Simulation summary

orthorhombic Th₂COTe(100) surface (#66) by r2SCAN+rVV10 => γ_surf 0.88 J/m^2
monoclinic Ti₄Te₅ (#12) by r2SCAN+rVV10 => theoretical density 6.18 g/cm3, formation energy with respect to competing phases 12 meV per atom, atomisation energy per atom 4.43 eV atom⁻¹, density of states at the Fermi level 0.52 per eV per atom
tetragonal BaCrS₂(001) surface (#129) by r2SCAN => work function 3.06 eV
hexagonal Mn₂AlC (#194) by PBEsol => mean atomic volume 10.6 Å3/atom